| Crystal | Case | Functional | Energy relative to the unstrained cell [meV/atom] | Mean in-plane stress, positive in tension [GPa] |
|---|---|---|---|---|
| WC-type ZrTe | biaxially strained by +2.4% in the (10-10) plane | HSE06 | 16.13 | 4.504 |